DFT results

| Crystal | Space group | System | Theory | Remark | Result |
|---|---|---|---|---|---|
| third transition state in the aqueous cleavage of the Si-O bond of Si(OH)2-O in the ring Si(OH)2O(Si(OH)2O) (a cluster model of strained SiO2) by H3PO4 | - | 3 further explicit waters, etchant at 1 mol/L, associative path; at this point: Si-O breaks and 3 H transfers | B3LYP-D4/C-PCM | - | Si–O distance to the leaving group 1.916 angstrom; imaginary frequency magnitude 554 cm^-1 |
| Al-doped HfO₂/SiO₂ bilayer on the Si(001) substrate | - | Al atom (bonded to 4 O at 1.70 to 1.85 Å; 0.6 Å into the amorphous HfO2 from the SiO2/HfO2 interface nearest the channel's upper face) in a stack | PBEsol ΔSCF on HSE06 geometries | atoms' shifts narrowly missed their lab check; one small model of the interface; a final state kept from drawing electrons into an empty level | Al 2p peak position in binding energy (zero at the Si VBM, one-point experimental calibration) 75.61 eV |
| pseudomorphic Os film on Au(100) | - | θ = 3 ML | r²SCAN+rVV10 | - | Φ 5.17 eV; shortest adlayer–Au(substrate) interatomic distance, first adlayer 2.84 angstrom; Bader charge per atom in the first layer 0.10 e; abs(μ_spin) per atom (Hirshfeld, top layer) 0.87 μB; first moment of the top layer's d-projected DOS relative to EF -1.31 eV |
| polar orthorhombic HfO₂ (space group 29) with cation-site Ca at 3.12% and compensating O vacancies on 1.56% of the O sublattice | - | (001) film, -2% biaxial strain, one Hf₃₁CaO₆₃ SQS | r2SCAN meta-GGA | not checked against measurements | a 5.146 angstrom; unit-cell dimension along the b axis 4.933 angstrom; unit-cell parameter c 5.145 angstrom |
| GaAs(110)-supported Ag_4 cluster (bare support) | - | non-reacted adsorption configuration | r²SCAN+rVV10 | this method missed its lab check; the flat form isn't level | energy of the heaped or upright form less the flat-lying form 1.19 eV |
| thermal ALD of Rh on Rh(111) from Rh(EtCp)(chd), then N2H4 | - | doses: 10 Pa for 2 s then 100 Pa for 10 s, with 5 s purges, chd: 1,3-cyclohexadiene | a mean-field microkinetic model on r²SCAN+rVV10//rev-vdW-DF2 (worse than guessing on published processes) | this model missed its lab check; the model has no sink for the precursor's carbon, so any that stays limits growth; the slab's lower magnetic state isn't used; no growth of Rh, with solid C favoured; that may be false, as this functional puts deposition too far uphill | net Rh GPC at 100 °C 0.00 atoms/nm²; net Rh GPC at 200 °C 0.00 atoms/nm²; net Rh GPC at 300 °C 0.00 atoms/nm² |
| BBB_ads on molybdenum (110) | - | - | r²SCAN+rVV10//rev-vdW-DF2 | the same calculation in rev-vdW-DF2 missed its lab check | formation energy relative to BH₃(g) and H₂(g) -4.10 eV |
| gaseous Cr(CO)4 | - | name: tetracarbonylchromium | PBE0-D3(BJ)//ωB97X-D3(BJ) | - | Eel(S = 2) − Eel(S = 0) 0.33 eV |
| splitting of the silicon–hydrogen bond of SiH(SiH₃)₂–H (a cluster mimicking silicon) by NH₃ dissolved in water | - | 3 additional explicit water molecules, 1 M etchant, direct pathway without adduct formation | ωB97M-V/SMD//B3LYP-D4 | this method missed its lab check; in ωB97M-V/SMD it lies below a neighboring minimum, so is no barrier from that side | free energy of the hydrogen-transfer transition state TS2 with respect to the isolated reactants at 25 °C 152.8 kJ/mol |
| amorphous In-Ga-Zn oxide (In:Ga:Zn = 2:2:1) | - | In atom (bonded to 5 O; to 4 O without the defect; 2.96 Å from the defect) at interstitial H (charge -1; as a hydroxyl; nearest metals Zn at 2.6 Å, In at 2.7 Å, In at 2.8 Å, In at 3.0 Å and Ga at 3.2 Å) | r2SCAN meta-GGA | not checked against measurements; a learned potential made the glass; metals trap two of the electrons, and in HSE06 such forms are almost never as stable as charge +1; includes a lasting rearrangement of the glass; without the cell's charged background, about 0.2 eV higher per unit of positive charge; with the core hole its sign may differ | initial-state In 1s binding energy relative to the average for indium in the defect-free film -0.32 eV; initial-state In 1s core-level binding energy shift relative to the same atom in the defect-free structure -0.23 eV |
| boron-doped wurtzite Al₀.₇₅Sc₀.₂₅N (8.33% of cation sites) | - | (0001) film, -2% biaxial strain, one Al₃₂Sc₁₂B₄N₄₈ SQS | DFT (PBEsol) | not checked against measurements | static dielectric constant in the c-plane, strain-clamped 10.54; ε∥(0) for E ∥ c at fixed strain 12.12 |
| GaN in the flat-layer P6_3/mmc-type hexagonal structure (planarity imposed), 33.3% of cation sites occupied by Sc | - | lattice-matched in plane to wurtzite (0001), biaxially strained by -2%, one SQS supercell (Ga₃₂Sc₁₆N₄₈) | r²SCAN+rVV10 | not checked against measurements | relative energy with respect to the wurtzite film 447.9 meV per formula unit |
| gas-phase dissociative ionization e⁻ + NEt2 → CH3CHNCH2CH3⁺ + H + 2 e⁻ | - | parent molecule: diethylaminyl radical | r²SCAN-D4//ωB97X-D3(BJ) | not checked against measurements | thermodynamic threshold (T = 0 K) 9.68 eV |
| O-precovered Ru(0001) (θ = 0.25 ML, hcp hollows, 2×2 structure) | - | reaction HfCl4 → HfCl3* + Cl*, 1.01 nm² supercell, gas pressure 10 Pa | transition-state theory on rev-vdW-DF2//r²SCAN+rVV10 | this method missed its lab check on sticking probabilities; the product can fall back, so it assumes a further step that takes 1 s | log₁₀ of the net reaction rate per surface site (s⁻¹) at 150 °C, side reactions ignored 0.0; log₁₀ of the net reaction rate per surface site (s⁻¹) at 250 °C, side reactions ignored 0.0; log₁₀ of the net reaction rate per surface site (s⁻¹) at 350 °C, side reactions ignored 0.0; log₁₀ of the net reaction rate per surface site (s⁻¹) at 450 °C, side reactions ignored 0.0 |
| interstitial H near the interface of SiO₂ on the polar faces of 4H-SiC | - | 4.6 Å into the 4H-SiC from interface 1, the Si face, (0001), of 4H-SiC against SiO2, bonded to 1 C + 1 Si at charge +1, bonded to 3 Si at charge -1 | TASK | one site in one model; a metastable level in HSE06; the same calculation in HSE06 missed its lab check | Et − Ev (+1/0), 4H-SiC 2.05 eV |
| isolated Mo⁰–Xe⁰ atom pair | - | classical trajectories on the repulsive branch of the lowest potential curve found, at the stated c.m. energy | scalar-relativistic LDA | not checked against measurements | transport cross section at 100 eV 5.68 Å²; transport cross section at 300 eV 3.57 Å²; transport cross section at 1000 eV 1.94 Å²; transport cross section at 3000 eV 1.05 Å² |
| reaction Si(CH3)3(OC(CF3)(CHC(CF3)(O)))* → hfac* + Si(CH3)3* on Cu(111) | - | hfac: hexafluoroacetylacetonate | optB88-vdW//rev-vdW-DF2 | not checked against measurements | ΔEr (each adsorbed species calculated separately) 0.53 eV |
| amorphous In-Ga-Zn oxide (In:Ga:Zn = 4:1:1) | - | Zn atom (bonded to 3 O at 1.90 to 1.92 Å), defect-free, quenched sample 2 | HSE06 on r²SCAN geometries | such values missed their lab check; a learned potential made the glass | ⁶⁷Zn quadrupolar coupling constant C_Q 51.1 MHz |
| an isolated pair of neutral Ni and Se atoms | - | lowest electronic state found, positive if the Se end is positive | scalar-relativistic r²SCAN | - | dipole moment with the atoms 0.25 Å apart 0.36 D; dipole moment with the atoms 0.3 Å apart 0.36 D; dipole moment with the atoms 0.35 Å apart 1.04 D; dipole moment with the atoms 0.4 Å apart 1.33 D; dipole moment with the atoms 0.45 Å apart 3.82 D; dipole moment with the atoms 0.5 Å apart 5.53 D |
| 3C-SiC | - | Nᵢ, 3C polytype, charge +2, spin 1/2, about C2v symmetry, nucleus: Si with 4 C at 1.86 to 1.89 Å, 5.3 Å from the atom with the most spin, mean of 4 alike | HSE06 hybrid DFT | the isotropic part lacks core polarization | Si-29 contact hyperfine constant -5.67 MHz; axial component b of the ²⁹Si hyperfine tensor (A∥ = a + 2b) -1.01 MHz |
| pristine NiAl(110) | - | Si atom (bonded to 4 F, and to Ni of the surface) of intact adsorbed SiF4, at a coverage of 1.08/nm² | r²SCAN ΔSCF on r²SCAN+rVV10 geometries | its lab check passed, but had no case like this; partly dissociated, with a bond stretched by over 18% | Si 2p3/2 BE (vs. EF, one-point calibration to experiment) 102.09 eV |
| alpha-quartz SiO2 | P3221 | Ge on Si's site next to Mg on Si's site, charge -2, atom: Ge with 4 O at 1.68 to 1.78 Å, part of the defect | HSE06 ΔSCF on r²SCAN geometries | such values missed their lab check | Ge 2p core-level binding energy shift relative to substitutional Ge on the Si site in charge state 0 -2.52 eV |
| ZnO (P63mc) with Br on 2.78% of the O sites (1.2×10²¹ cm⁻³) | - | periodic array of neutral dopants, at the undoped r2SCAN lattice, no spin-orbit coupling | r2SCAN meta-GGA | the same calculation in HSE06 missed its lab check | computed change in Eg on adding as many electrons to the undoped host in jellium -0.025 eV; optical band gap widening (undoped host, same electron concentration, jellium background) 1.335 eV; optical mass m_opt with the donors replaced by host atoms and jellium at the same free-electron count 0.469 m₀; unscreened free-carrier plasma energy of the undoped crystal with as many electrons and a uniform neutralising background 1.86 eV |
| GeSi₃ | P4̄m2 | Ag_Si, ordered alloy, Wyckoff 2g, site coordination 2 Si + 2 Ge, d_avg = 2.38 Å | HSE06 hybrid DFT | this method missed its lab check on levels | ZPL (h⁺ capture at q = -1) 0.57 eV; reorganisation energy λ for hole capture by a centre of charge -1 0.07 eV; peak emission energy Eem for hole capture at charge -1 (if radiative) 0.51 eV; photoluminescence linewidth at room temperature for recombination of a valence-band hole with the defect in charge state -1 0.14 eV |